{"compound": "bare Ir(111)", "system": "surface Ir atom (bonded to 9 Ir, and to O of the adsorbate; 0.1 Å above the adsorbate-free surface's top heavy atom; one of 2 alike) beside intact adsorbed OH, coverage 0.98 per nm²", "method": "r²SCAN+rVV10", "shortest Ir-Ir bond distance [Å]": 2.68, "largest bond length d(Ir–Ir) [Å]": 2.79, "length of the Ir-O bond to the adsorbed species [Å]": 2.13}